{"formula": "GaMnCuS3", "sg": "Cm", "xc": "r²SCAN", "Λ at κ_cum/κL = 0.5 (r2SCAN phonon BTE, 300 K) [nm]": 127.5, "r2SCAN four-phonon scattering fraction for heat-carrying modes at 300 K [%]": 16.7}
{"formula": "Ca3Ga4O9", "sg": "Cmm2", "xc": "r²SCAN", "Λ at κ_cum/κL = 0.5 (r2SCAN phonon BTE, 300 K) [nm]": 13.9, "four-phonon contribution to the total scattering rate of heat-carrying phonons at 300 K (BTE, r2SCAN) [%]": 18.3}
{"formula": "GdSbTe3", "sg": "R3m", "xc": "r²SCAN+rVV10", "Λ at κ_cum/κL = 0.5 (r2SCAN phonon BTE, 300 K) [nm]": 27.4, "four-phonon contribution to the total scattering rate of heat-carrying phonons at 300 K (BTE, r2SCAN) [%]": 6.3}
{"formula": "Al8SiO14", "sg": "Pmc21", "xc": "r²SCAN", "Λ at κ_cum/κL = 0.5 (r2SCAN phonon BTE, 300 K) [nm]": 24.8, "four-phonon contribution to the total scattering rate of heat-carrying phonons at 300 K (BTE, r2SCAN) [%]": 5.0}
{"formula": "MnLaSbO6", "sg": "P312", "xc": "r²SCAN", "Λ at κ_cum/κL = 0.5 (r2SCAN phonon BTE, 300 K) [nm]": 28.2, "four-phonon contribution to the total scattering rate of heat-carrying phonons at 300 K (BTE, r2SCAN) [%]": 4.4}
{"formula": "SrCu3Se3", "sg": "R-3", "xc": "r²SCAN+rVV10", "Λ at κ_cum/κL = 0.5 (r2SCAN phonon BTE, 300 K) [nm]": 21.8, "four-phonon contribution to the total scattering rate of heat-carrying phonons at 300 K (BTE, r2SCAN) [%]": 30.0}
{"formula": "GdRhTe", "sg": "F-43m", "xc": "r²SCAN", "Λ at κ_cum/κL = 0.5 (r2SCAN phonon BTE, 300 K) [nm]": 18.9, "four-phonon contribution to the total scattering rate of heat-carrying phonons at 300 K (BTE, r2SCAN) [%]": 14.7}
{"formula": "CaEuTbNbO6", "sg": "P-1", "xc": "r²SCAN", "Λ at κ_cum/κL = 0.5 (r2SCAN phonon BTE, 300 K) [nm]": 22.1, "four-phonon contribution to the total scattering rate of heat-carrying phonons at 300 K (BTE, r2SCAN) [%]": 11.8}
{"formula": "CaMn2P2", "sg": "P-3m1", "xc": "r²SCAN", "Λ at κ_cum/κL = 0.5 (r2SCAN phonon BTE, 300 K) [nm]": 67.6, "four-phonon contribution to the total scattering rate of heat-carrying phonons at 300 K (BTE, r2SCAN) [%]": 4.2}
{"formula": "Mn2MgAs2", "sg": "P-3m1", "xc": "r²SCAN", "Λ at κ_cum/κL = 0.5 (r2SCAN phonon BTE, 300 K) [nm]": 10.4, "four-phonon contribution to the total scattering rate of heat-carrying phonons at 300 K (BTE, r2SCAN) [%]": 9.3}
{"formula": "TaMnAg6Se8", "sg": "F-43m", "xc": "r²SCAN", "Λ at κ_cum/κL = 0.5 (r2SCAN phonon BTE, 300 K) [nm]": 35.6, "four-phonon contribution to the total scattering rate of heat-carrying phonons at 300 K (BTE, r2SCAN) [%]": 34.5}
{"formula": "GdBN2", "sg": "R-3c", "xc": "r²SCAN", "Λ at κ_cum/κL = 0.5 (r2SCAN phonon BTE, 300 K) [nm]": 35.5, "four-phonon contribution to the total scattering rate of heat-carrying phonons at 300 K (BTE, r2SCAN) [%]": 5.8, "r2SCAN lattice thermal conductivity for 50 nm grains normalized to the bulk value at 300 K [%]": 60.4}
{"formula": "BaSr2Y6O12", "sg": "P-6", "xc": "r²SCAN", "Λ at κ_cum/κL = 0.5 (r2SCAN phonon BTE, 300 K) [nm]": 9.1, "isotopically pure average lattice thermal conductivity at 300 K (r2SCAN, BTE) [W/m-K]": 2.97, "four-phonon contribution to the total scattering rate of heat-carrying phonons at 300 K (BTE, r2SCAN) [%]": 8.0}
{"formula": "Bi2MnS4", "sg": "C2/m", "xc": "r²SCAN+rVV10", "Λ at κ_cum/κL = 0.5 (r2SCAN phonon BTE, 300 K) [nm]": 16.7, "four-phonon contribution to the total scattering rate of heat-carrying phonons at 300 K (BTE, r2SCAN) [%]": 10.0}
{"formula": "SnSiTe3", "sg": "P-31m", "xc": "r²SCAN+rVV10", "Λ at κ_cum/κL = 0.5 (r2SCAN phonon BTE, 300 K) [nm]": 34.3, "four-phonon contribution to the total scattering rate of heat-carrying phonons at 300 K (BTE, r2SCAN) [%]": 6.6}
{"formula": "In3AgSb2Se2", "sg": "P-4m2", "xc": "r²SCAN+rVV10", "Λ at κ_cum/κL = 0.5 (r2SCAN phonon BTE, 300 K) [nm]": 12.8, "four-phonon contribution to the total scattering rate of heat-carrying phonons at 300 K (BTE, r2SCAN) [%]": 38.5}